DFT results

Task: estimate the r2SCAN+rVV10 result for a shorted capacitor of polar (Pca21) Hf0.5Zr0.5O2 (001) between W(110) electrodes (8 cation planes thick, ordered alloy, bcc W strained to fit the film, abrupt single-domain model, polarization counted from cubic fluorite, with Sc in place of all the outermost cations and 1/2 O removed for each outermost cation at its top interface, polarized toward the top interface) (remark: not checked against measurements; the film became distorted at an interface).
Answer: out-of-plane zero-field polarization of the structure in the film's middle (counted from cubic fluorite) 47.8 μC/cm², electric displacement field in the film's middle 46.2 μC/cm², out-of-plane strain in the film's middle (relative to the bulk at the same in-plane lattice) 0.1 % and mean out-of-plane polar cation-anion offset in the bulk 0.29 Å

Task: estimate the r2SCAN+rVV10 result for a short-circuited bottom SrRuO3(001) (SrO-terminated) / tetragonal P4mm PbTiO3(001) / top Ag(001) capacitor (N = 17 cation planes, TiO2 termination, cubic-perovskite SrRuO3 and fcc Ag strained into registry with the film, abrupt monodomain model, P down obtained spontaneously from P up) (remark: not checked against measurements; the top electrode is strained by up to 5.0%; carriers spilled into the film in r2SCAN+rVV10, so barriers and fields reflect a pinned band edge, not the interface).
Answer: out-of-plane zero-field polarization of the structure in the film's middle 67.7 μC/cm²

Q: What does r2SCAN+rVV10 give for the W(110)/wz-Zn0.67Mg0.33O(0001)/W(110) heterostructure under short-circuit conditions (8 layers of cations, ordered alloy, minority-cation zigzag chains, bcc W electrode at the film's in-plane lattice constant, monodomain) (remark: not checked against measurements; the electrode is strained by up to 5.7%; an interface reacted; carriers spilled into the film in r2SCAN+rVV10, so barriers and fields reflect a pinned band edge, not the interface)?
A: The out-of-plane zero-field polarization of the structure in the film's middle (counted from the layered hexagonal structure) is 84.5 μC/cm² and the electric displacement field in the film's middle is 85.9 μC/cm².

Q: What does r2SCAN+rVV10 give for an MFM capacitor at V = 0 (film: Pca21 Hf0.5Zr0.5O2 (001), both electrodes: RuO2 (100) with O termination) (8 cation planes thick, ordered alloy, rutile RuO2 strained to fit the film, abrupt single-domain model, polarization counted from cubic fluorite, with 1/2 O added and 1/2 H added for each outermost cation at its top interface, polarized toward the top interface) (remark: not checked against measurements)?
A: The out-of-plane zero-field polarization of the structure in the film's middle (counted from cubic fluorite) is 57.5 μC/cm², the out-of-plane strain in the film's middle (relative to the bulk at the same in-plane lattice) is -0.6 % and the mean out-of-plane polar cation-anion offset in the bulk is 0.29 Å.

Task: estimate the r2SCAN+rVV10 result for a shorted capacitor of tetragonal (P4mm) BaTiO3 (001) between Pt(001) electrodes (17 cation planes thick, ending in BaO, fcc Pt strained to fit the film, abrupt single-domain model, with Sr in place of all the outermost cations at its top interface, polarized toward the top interface) (remark: not checked against measurements).
Answer: out-of-plane zero-field polarization of the structure in the film's middle 33.7 μC/cm², electric displacement field in the film's middle 33.5 μC/cm², out-of-plane strain in the film's middle (relative to the bulk at the same in-plane lattice) 0.0 % and mean out-of-plane polar cation-anion offset in the bulk 0.14 Å

Task: estimate the r2SCAN+rVV10 result for a shorted capacitor of polar (Pca21) HfO2 (001) between Mo(110) electrodes (10 cation planes thick, bcc Mo strained to fit the film, abrupt single-domain model, polarization counted from cubic fluorite) (remark: not checked against measurements).
Answer: out-of-plane zero-field polarization of the structure in the film's middle (counted from cubic fluorite) 57.3 μC/cm², electric displacement field in the film's middle 58.1 μC/cm², out-of-plane strain in the film's middle (relative to the bulk at the same in-plane lattice) -0.1 % and mean out-of-plane polar cation-anion offset in the bulk 0.29 Å

Q: What does r2SCAN+rVV10 give for a shorted capacitor of polar (Pca21) Hf0.5Zr0.5O2 (001) between RuAl(110) electrodes (8 cation planes thick, ordered alloy, CsCl-type RuAl strained to fit the film, abrupt single-domain model, polarization counted from cubic fluorite, with 1/2 O added and 1/2 H added for each outermost cation at its top interface, polarized toward the top interface) (remark: not checked against measurements)?
A: The out-of-plane zero-field polarization of the structure in the film's middle (counted from cubic fluorite) is 56.2 μC/cm², the electric displacement field in the film's middle is 56.8 μC/cm², the out-of-plane strain in the film's middle (relative to the bulk at the same in-plane lattice) is -0.1 % and the mean out-of-plane polar cation-anion offset in the bulk is 0.29 Å.

Q: What does r2SCAN+rVV10 give for a shorted thin-film capacitor of wurtzite-structured Al0.67Sc0.33N(0001) with Ti-terminated TiN(111) as top and bottom electrodes (8-cation-plane film with zigzag chains of the minority cation, rock-salt TiN strained to the film lattice, abrupt single-domain model, top interface with W substituted for the electrode's first-plane metal, P directed toward it) (remark: not checked against measurements; the electrode is strained by up to 5.6%; an electrode reconstructed)?
A: The out-of-plane zero-field polarization of the structure in the film's middle (counted from the layered hexagonal structure) is 110.7 μC/cm², the electric displacement field in the film's middle is 112.9 μC/cm² and the out-of-plane strain in the film's middle (relative to the bulk at the same in-plane lattice) is 0.6 %.